DFT-r2SCAN gives O$_{10}$P$_2$Ra$_2$U in C2/m an E$_{hull}$ of 0.0 meV/atom, an E$_{coh}$ of 5.98 eV/atom, a crystal density of 6.09 g/cm^3 and a formation enthalpy with spin-orbit coupling of -3.085 eV/atom.
DFT-r2SCAN predicts that Pt$_7$Rh$_4$W in P$\bar{1}$ has a mean Bader charge on tungsten atoms of 1.41 e, a mean Bader charge on rhodium atoms of 0.14 e and a mean Bader charge on platinum atoms of -0.28 e.